Calculations on RuPd₅GeSi₂ [Amm2] with PBEsol yield a bulk modulus B0 of 195 GPa.
With GAM, we obtain for an aluminum dopant on a magnesium site in ordered Mg₀.₅Zn₁.₅SiO₄ [Imm2] (on 1 of 4 sublattice sites) (remark: doubtful: it includes the strain energy of another functional's geometry) an energy of substitution of 2.0 eV.
Calculations on Ti2Ni2InSb [I-42d] with HSEsol yield an average electron effective mass of 0.50 m₀.
Calculations on potassium lead tin arsenide (K₂PbSnAs₂) [P3m1] with TM (remark: doubtful: it includes the strain energy of another functional's geometry) yield an E_f of -0.4 eV per atom.
With MACE-MPA-0 (machine-learned potential), we obtain for titanium tungsten aluminum carbide (Ti₃WAl₂C₂) [P3m1] an E_f of -0.6 eV per atom.
With PBEsol, we obtain for intermetallic Ce₂YCd₉ [Immm] a net magnetization of 0.1 μ_B/atom.
Calculations on a neutral Y interstitial in Y4CNSe2 [P2/m] (32-atom cell) with r2SCAN+D3(BJ) yield a near-Fermi-level density of states (DOS, window half-width ≈ 0.4 eV) of 0.282 states/eV per atom.
With PBEsol, we obtain for Be₄Si₄SbNAs₆ [P1] a mixing energy relative to Be₂Si₂NAs₃ and Be₂Si₂SbAs₃ in the C2 structure of 70.47 meV/atom.
Calculations on a sodium dopant on a calcium site in calcium vanadium oxide (CaV₂O₅) [P2₁/m] (on 1 of 4 sublattice sites) with HSE06 yield a computed E_gap (HOMO-LUMO) of 0.000 eV.
With r²SCAN, we obtain for ordered In₀.₂Al₀.₈Sb [I4̄] a computed band-gap energy of 1.5 eV.
With PBEsol, we obtain for intermetallic WMnFeAl(110) [F4̄3m] (8.2-Å-thick slab) a surface energy γ of 3.1 J/m^2.
Calculations on a neutral S-on-Se antisite (next to 3 Cd and 1 Pb) in Pb3Cd3S4Se2 [Cm] (36-atom cell) with r²SCAN yield an average nearest-neighbor outward relaxation at the defect site of -0.084 Å and a maximum displacement of a host atom from its unrelaxed position of 0.123 Å.